Computed values

We ran PBEsol ΔSCF on r2SCAN geometries on an Al atom (bonded to 4 O at 1.76 to 1.87 Å; bonded to the added O; 3.2 Å into the amorphous Al2O3 from the electrode's outer plane) at interstitial O (2.1 Å into the amorphous Al2O3 from the electrode's outer plane) in a stack of amorphous Al2O3 between TiN(001) electrodes with 5.2 more O per nm² (remark: atoms' shifts narrowly missed their lab check; one small model of the interface; the stack has a lower, rebuilt form; includes a wider rearrangement of the stack; atoms move off their sites; the frozen core made Al's shifts 12% off in test molecules) and found that its XPS binding-energy shift of Al 2p from the same atom's defect-free value is 0.26 eV, its initial-state contribution to the Al 2p core-level shift relative to the same atom without the defect is 0.23 eV and its final-state (screening) contribution to the Al 2p binding energy shift relative to the same atom in the defect-free structure is 0.03 eV.
When a Zn atom (bonded to 4 O; 3.54 Å from the defect) at an O vacancy (charge 0; the missing O was bonded to 1 In and 3 Zn; nearest metals Zn at 1.6 Å, In at 1.6 Å, Zn at 2.3 Å, Zn at 3.0 Å and Zn at 3.1 Å) in low-density amorphous InGaZnO4 (4.75 g/cm³) is calculated with r2SCAN (remark: not checked against measurements; a learned potential made the glass; includes a lasting rearrangement of the glass; with the core hole its sign may differ), the ΔEB(Zn 1s, initial state) with respect to the pristine-film Zn average is -0.26 eV and the initial-state zinc 1s core-electron binding energy minus that of the same atom without the defect is -0.07 eV.
When a free-standing 0.88 nm thick (110) film of Cu [Fm-3m] (7 atomic layers) is calculated with r2SCAN, the relaxed d_1,2 (top layer = 1) is 1.141 Å, the relaxed d_2,3 (top layer = 1) is 1.309 Å and the relaxed d_3,4 (top layer = 1) is 1.257 Å.
We ran PBE0-D3(BJ)//ωB97X-D3(BJ) on the gas-phase dissociation SiBr(OMe) → SiBr + OCH3 (remark: not checked against measurements) and found that its bond dissociation energy at 0 K is 4.51 eV.
We ran HSE06 on r2SCAN+rVV10 geometries on few-layer WSe2 (5 layers, AbA BcB AbA BaB AbA stacking order) (sites lettered from the bottom, anions in capitals) (remark: not checked against measurements) and found that its valence-band maximum (VBM) at Γ vs. vacuum above the slab is -5.228 eV, its VBM weight on layer 1 from the bottom is 8 %, its VBM weight on layer 2 from the bottom is 34 %, its VBM weight on layer 3 from the bottom is 36 %, its VBM weight on layer 4 from the bottom is 19 % and its VBM weight on layer 5 from the bottom is 4 %.
We ran PBE0-D3(BJ)/SMD//B3LYP-D4 on the aqueous cleavage of the Si-N bond of Si(NH2)3-NHSi(CH3)3 (a cluster model of SiCN) by H3PO4 (3 further explicit waters, etchant at 1 mol/L, associative path) (remark: this method missed its lab check; the change with temperature is unreliable; probably overstates the barrier, as another protonated group would leave first; ωB97M-V's Si-N barriers are far below those from measured etch rates) and found that its log10 of the pseudo-first-order Eyring rate constant per bond in s⁻¹ at 80 °C and 1 mol/L etchant is 5.8 and its log10 of the pseudo-first-order Eyring rate constant per bond in s⁻¹ at 160 °C and 1 mol/L etchant is 7.4.
When the gas-phase EI fragmentation pathway SbF3 + e⁻ → SbF2 + F⁺ + 2e⁻ is calculated with CCSD(T)//ωB97X-D3(BJ) (remark: not checked against measurements), the thermochemical threshold at 0 K is 22.38 eV.
When tetrakis(dimethylamido)hafnium adsorbed on a full inhibitor layer of 1,2,4-triazole (bound by triazole + NH2* → C2H2N3* + NH3; 3.4 per nm²), less one molecule per cell, on non-crystalline Si3N4 with 4.3 surface NH2 and 4.3 surface NH per square nanometer (1.16 nm² cell, gas at 10 Pa) is calculated with transition-state theory on optB88-vdW//r2SCAN+rVV10 (remark: not checked against measurements; one patch of a glass that a learned potential made; the slab has a lower form; with estimated vibrations), the log10 of the equilibrium fractional coverage by the intact molecule at 250 °C, ignoring reactions is -5.0.